First-principles data

1. MoSiC2 [P63mc], (11-20) surface, 4.7 Å film: optB88-vdW DOS near EF (about ±0.2 eV) 0.398 states/eV per atom
2. Cu2NiSn [P2_1/m, no. 11], (010)-oriented surface, film thickness 8.6 Å: DFT (r2SCAN) DOS near EF (about ±0.2 eV) 0.435 states/eV per atom
3. TiHfCN [P4/mmm, no. 123]: DFT-PBE DOS near EF (about ±0.2 eV) 0.293 states/eV per atom, mean Fermi speed 6.701 10⁵ m/s
4. CSi3 [R3m, no. 160], (11-20)-oriented surface, film thickness 10.2 Å: DFT-PBE DOS near EF (about ±0.2 eV) 0.294 states/eV per atom
5. rock salt indium mononitride, (001)-oriented surface, film thickness 14.1 Å: DFT-PBE DOS near EF (about ±0.2 eV) 0.073 states/eV per atom
6. hexagonal close-packed yttrium, (10-10)-oriented surface, film thickness 6.2 Å: DFT-PBE DOS near EF (about ±0.2 eV) 1.499 states/eV per atom
7. hcp iridium [P6_3/mmc, no. 194], (11-20)-oriented surface, film thickness 8.3 Å: DFT-PBE DOS near EF (about ±0.2 eV) 1.191 states/eV per atom
8. TiS2 [P-3m1]: DFT (LDA) DOS near EF (about ±0.2 eV) 0.207 states/eV per atom, mean Fermi speed 3.563 10⁵ m/s